Calculated properties

LaAlSi2 (P-3m1) was studied in r2SCAN, where its La 5d contribution to N(EF) in states per eV per La atom equals 0.36, its La 4f contribution to N(EF) in states per eV per La atom equals 0.11, its Al 3p contribution to N(EF) in states per eV per Al atom equals 0.12 and its Si 3p contribution to N(EF) in states per eV per Si atom equals 0.14. Sr2LaRh9 (R-3m, No. 166) was studied in r2SCAN, where its Sr 4d contribution to N(EF) in states per eV per Sr atom equals 0.18, its La 5d contribution to N(EF) in states per eV per La atom equals 0.30, its La 4f contribution to N(EF) in states per eV per La atom equals 0.052 and its Rh 4d contribution to N(EF) in states per eV per Rh atom equals 0.97. Hg2ZnSe3 (Cc) was studied in r²SCAN+rVV10, where its Hg 5d contribution to N(EF) in states per eV per Hg atom equals 0.001, its Zn 3d contribution to N(EF) in states per eV per Zn atom equals 0.00 and its Se 4p contribution to N(EF) in states per eV per Se atom equals 0.004. TiTaB (Cmcm, No. 63) was studied in r2SCAN, where its Ti 3d contribution to N(EF) in states per eV per Ti atom equals 0.80, its Ta 5d contribution to N(EF) in states per eV per Ta atom equals 0.52 and its B 2p contribution to N(EF) in states per eV per B atom equals 0.070. Within r2SCAN, Nb4C2BiS (P-6m2, No. 187) is found to have a Nb 4d contribution to N(EF) in states per eV per Nb atom of 0.81, a C 2p contribution to N(EF) in states per eV per C atom of 0.076, a Bi 6s contribution to N(EF) in states per eV per Bi atom of 0.032, a Bi 6p contribution to N(EF) in states per eV per Bi atom of 0.41 and a S 3p contribution to N(EF) in states per eV per S atom of 0.094. quaternary Heusler MnCoNiSn (F-43m, No. 216) was studied in r2SCAN, where its Mn 3d contribution to N(EF) in states per eV per Mn atom equals 0.14, its Co 3d contribution to N(EF) in states per eV per Co atom equals 0.12, its Ni 3d contribution to N(EF) in states per eV per Ni atom equals 0.25, its Sn 5s contribution to N(EF) in states per eV per Sn atom equals 0.034 and its Sn 5p contribution to N(EF) in states per eV per Sn atom equals 0.20. Within r2SCAN, ZrWIr6 (P-6m2, No. 187) is found to have a Zr 4d contribution to N(EF) in states per eV per Zr atom of 0.11, a W 5d contribution to N(EF) in states per eV per W atom of 0.26 and an Ir 5d contribution to N(EF) in states per eV per Ir atom of 0.39. Within r2SCAN, BaSrPt10 (Pmmm, No. 47) is found to have a Ba 5d contribution to N(EF) in states per eV per Ba atom of 0.091, a Sr 4d contribution to N(EF) in states per eV per Sr atom of 0.087 and a Pt 5d contribution to N(EF) in states per eV per Pt atom of 0.53.